First-principles data

| compound | space group | system | theory | remark | result |
|---|---|---|---|---|---|
| monoclinic Sb6Se6Te2S | Cm, no. 8 | - | r²SCAN+D3(BJ) | - | electron effective mass m* 0.23 m_0 |
| hexagonal Al3CoNb2 | P63/mmc, no. 194 | - | HSE | - | computed electronic band gap 0.00 eV |
| tetragonal AlFe5V4(110) surface | P4/mmm, no. 123 | 4.0 Å film | MACE-MPA-0 (machine-learned potential) | - | surface energy σ 2.24 J m⁻² |
| Ta4Ir5 | I4/mmm | Pd substituting for Ir (next to 6 Ir and 6 Ta), 1 in 15 | HSE | - | substitution energy 1.03 eV |
| orthorhombic Zn2Mg3(100) surface | Immm, no. 71 | 4.4 Å film | r²SCAN | - | surface energy σ 0.86 J m⁻² |
| tetragonal InPt6W | P4/mmm, no. 123 | - | HSE | - | D(E) averaged from about 0.4 eV below to about 0.4 eV above EF 0.478 states/eV per atom |
| orthorhombic TiCrAgS4 | I212121, no. 24 | Bi substitutional on Ti (Bi_Ti), 1 in 4 | r²SCAN | - | computed E_gap (HOMO-LUMO) 0.000 eV |
| Pd2Sn3 | P63/mmc | (0001) surface, 19.5 Å film | HISS | doubtful: it includes the strain energy of another functional's geometry | surface energy σ 0.99 J m⁻² |
| monoclinic FePSe(001) surface | P21/c, no. 14 | 10.6 Å film | r²SCAN | - | E_vac − E_CBM 5.06 eV |
| tetragonal Al3Ni2Pt | P4/mmm, no. 123 | Ga substitutional on Al (Ga_Al) (14-fold site), 1 in 12 | r²SCAN+SOC | - | D(E) averaged from about 0.4 eV below to about 0.4 eV above EF 0.394 states/eV per atom |
| tetragonal SnMnTl2Te4 | I-42m, no. 121 | neutral missing Mn atom (v_Mn), 32-atom cell | r²SCAN+rVV10 | not the ground state; doubtful: the moment doesn't fit the electron count, so bands are partly filled on this k-mesh | total spin magnetic moment of the cell 13.15 μ_B; largest atomic spin magnetic moment 4.460 μ_B |
| VMoO5 | P4/n | Mg substituting for Mo, 1 in 4 | MS-B86bl | - | total spin magnetic moment of the cell 0.000 μ_B; largest atomic spin magnetic moment 0.000 μ_B |
| monoclinic V3Se4(110) surface | C2/m, no. 12 | 16.0 Å film | GGA-PBEsol | not the ground state | average nearest-neighbor distance 2.414 Å; film thickness (nucleus to nucleus) 15.40 Å; min. internuclear distance 2.326 Å |
| orthorhombic Pb3SrS4 | Cmmm, no. 65 | Sb substitutional on S (Sb_S) (next to 5 Pb and 1 Sr), 1 in 16 | r²SCAN | - | substitution energy 2.69 eV |
| Hf6PtP2 | P-62m | (10-10) surface, 6.3 Å film | r²SCAN | - | electron work function 4.00 eV |
| monoclinic IrRb4O4(010) surface | C2/m, no. 12 | 12.9 Å film | HSE | doubtful: two programs disagree under PBEsol | surface energy σ 0.55 J m⁻² |
| tetragonal Pt5IrLa8 | I-4, no. 82 | - | HSE | - | heat of formation -1.07 eV atom⁻¹ |
| NbVMo3 | Cmcm | (110) surface, 8.5 Å film | r²SCAN+rVV10 | - | D(E) averaged from about 0.2 eV below to about 0.2 eV above EF 0.728 states/eV per atom |
| monoclinic BiGa8Se7 | C2/m, no. 12 | close pair | PET-OMat-S+D3(BJ) (machine-learned potential) | - | energy change ΔE on forming the pair from isolated defects -0.272 eV |
| SrCuIn3 | I4mm | (100) surface, 6.7 Å film | HSE | - | D(E) averaged from about 0.2 eV below to about 0.2 eV above EF 0.466 states/eV per atom |
| Hf5Zr3C8 | P3m1 | neutral C vacancy (site 8 of 8), 48-atom cell | r²SCAN | - | average outward displacement of the defect's nearest neighbors 0.009 Å; largest host-atom relaxation distance 0.134 Å |
| GaAl4NAs4 | Cm | neutral N vacancy, 50-atom cell | DFT-LDA | doubtful: the moment doesn't fit the electron count, so bands are partly filled on this k-mesh | total spin magnetic moment of the cell 0.803 μ_B; largest atomic spin magnetic moment 0.041 μ_B |
| BiSb2GaTe6 | P1 | sheet, 2 layers | HSE | - | computed Eg (direct) 1.063 eV |
| Sr3Au4Al2 | C2/m | - | r²SCAN+D3(BJ)+SOC | - | D(E) averaged from about 0.4 eV below to about 0.4 eV above EF 0.497 states/eV per atom |